GaB2P2Sb [P3m1], (11-20) surface plane, 5.4 Å slab / r2SCAN / surface formation energy: 0.94 J m⁻²
L12 Pd3Cu, (111) surface plane, 11.0 Å slab / HSE06 (remark: doubtful: it includes the strain energy of another functional's geometry) / surface formation energy: 1.32 J m⁻²
Fe5O8 [C2/m], (110) surface plane, 4.8 Å slab / HSE06 (remark: doubtful: it includes the strain energy of another functional's geometry) / surface formation energy: 0.64 J m⁻²
NiAu5 [C2/m], (100) surface plane, 8.7 Å slab / HSE06 (remark: doubtful: it includes the strain energy of another functional's geometry) / surface formation energy: 0.95 J m⁻²